Computed values

thallium erbium scandium telluride (Tl₃ErSc₂Te₆) (C2/m, monoclinic) by r²SCAN+rVV10 shifted to the HSE06 gap → refractive index in the long-wavelength limit 3.15, ε∞ 9.91, refractive index at 589 nm 3.88, long-wavelength Δn 0.109, Δn(589 nm) 0.086, direct absorption edge (α = 1 μm⁻¹) 1.77 eV
Ta-Nb-W compound Ta₄NbW₃ (Pmmm, orthorhombic) by r2SCAN → width of the photon-energy range with hyperbolic dispersion 0.00 eV, mean imaginary part of the interband dielectric function from 800 to 2500 nm 22
C₈H₁₂BClN₄Se₂Zn (P1̄, triclinic) by r²SCAN+rVV10 → hole effective mass at 7° from [11̄0] 2.5 mₑ, hole effective mass at 4° from [110] 4.5 mₑ, valence-band hole effective mass at an angle of 6° to the reciprocal axis c* 9.8 mₑ
manganese iron tin nitride (Mn₂FeSnN) (P4/mmm, tetragonal) by r2SCAN → abs(m_spin) on Mn (SOC) 3.16 μB, abs(m_spin) on Fe (SOC) 2.46 μB, total spin magnetization with SOC 2.68 μB per formula unit
GaAl(PO4)2 (C2) by r2SCAN → elastic tensor component C11 40.7 GPa, elastic tensor component C12 9.4 GPa, elastic tensor component C13 1.1 GPa, elastic tensor component C22 39.1 GPa, elastic tensor component C23 0.8 GPa, elastic tensor component C33 37.5 GPa
Ba3AgAs4 (Immm) by r²SCAN+rVV10 → Vzz(Ag) 10.0 ×10²¹ V/m², Ag quadrupolar asymmetry parameter ηQ 0.18, Vzz(As) 22.8 ×10²¹ V/m², As quadrupolar asymmetry parameter ηQ 0.81, As quadrupolar coupling magnitude 171 MHz, highest nuclear quadrupole resonance frequency of arsenic 94.4 MHz
Ca-Ni-Rh-Ga compound CaNiRhGa₂ (I4̄m2, tetragonal) by r2SCAN → formation energy per atom -0.61 eV atom⁻¹
Sc3Ag3Sb4 (I-43d) by r2SCAN → mean atoms-in-molecules (AIM) basin volume for Sc 13.0 Å³, mean atoms-in-molecules (AIM) basin volume for Ag 22.0 Å³, mean atoms-in-molecules (AIM) basin volume for Sb 30.1 Å³
Ba₂Te₃O₈ (C2/c, monoclinic) by r²SCAN+rVV10 → elastic shear modulus 7.0 GPa, Young's modulus E 18.2 GPa, Poisson's coefficient ν 0.30, density 4.14 g/cm^3, bulk modulus (K) 12.9 GPa, universal anisotropy 2.5
Zr-Ta-Zn compound Zr₂TaZn (Pmmm, orthorhombic) by r2SCAN → CIELAB lightness L* 79, CIELAB a* 4, b* 1, C*ab 4
Sc2Pd9Pt (P4/mmm) by r2SCAN → formation energy per atom -0.59 eV atom⁻¹
Ca2Mg3Cu2Ga (Cm) by r2SCAN (remark: metallic, and in good metals electrons carry most of the heat) → bulk-to-shear modulus ratio 1.87, longitudinal sound velocity 4.63 km s⁻¹, transverse sound velocity 2.59 km s⁻¹, average elastic wave velocity vm 2.88 km s⁻¹, Debye temperature 307 K, glass limit of κ_lat 0.70 W m-1 K-1
strontium cobalt zirconium oxide (Sr₂CoZrO₆) (Fm3̄m, cubic) by r²SCAN+U → largest local spin moment inside an integration sphere 0.97 μB
K₂Mg₂TeO₆ (C2/m, monoclinic) by r2SCAN → theoretical Eg^dir 4.16 eV, theoretical SOC-corrected band gap 3.86 eV
La-Au-Ga compound LaAu₉Ga₃ (C2/m, monoclinic) by r2SCAN → density of electronic states at εF 0.31 per eV per atom
C₂₄H₂₂Na₂O₁₂P₄ (P1̄, triclinic) by r²SCAN+rVV10 → oxygen 2p occupation number per atom 5.0, occupied O 2p band centre relative to the VBM -3.62 eV
YbAsS (Pnma, orthorhombic) by HSE06 → theoretical band gap Eg 0.00 eV
Sc-Ga-Bi compound Sc₅Ga₂Bi (I4/mcm, tetragonal) by r2SCAN → net magnetization 0.25 μB per atom
scandium nickel palladium antimonide (Sc₂NiPdSb₂) (Pm, monoclinic) by r2SCAN → energy above the convex hull 11 meV per atom, cohesive energy (E_coh) 4.70 eV atom⁻¹, density 6.90 g/cm^3, formation enthalpy with spin-orbit coupling -1.050 eV atom⁻¹
PrB₂C₂ (P4/mbm, tetragonal) by r2SCAN → N_5d(EF) of Pr in states/(eV·Pr atom) 0.55, N_2p(EF) of B in states/(eV·B atom) 0.11, N_2p(EF) of C in states/(eV·C atom) 0.064
Ni-Cu-Au compound NiCu₄Au₃ (I4/mmm, tetragonal) by r2SCAN → resistivity–mean free path product along the worst axis 10.9 ×10⁻¹⁶ Ω m²
CrP4O12 (P-1) by r²SCAN+U → mean atoms-in-molecules (AIM) basin volume for Cr 7.2 Å³, mean atoms-in-molecules (AIM) basin volume for P 2.9 Å³, mean atoms-in-molecules (AIM) basin volume for O 16.0 Å³
CaPa(PO4)2 (P-1) by r²SCAN shifted to the HSE06 gap → refractive index (589 nm, 17° from c) 1.77, index of refraction at 589 nm along a principal axis tilted 19° from b 1.78, principal refractive index at 589 nm (6° from a) 1.80
Pb₆(BP₄O₁₆)(PO₄) (P4̄, tetragonal) by r2SCAN → volume per atom 14.7 Å^3/atom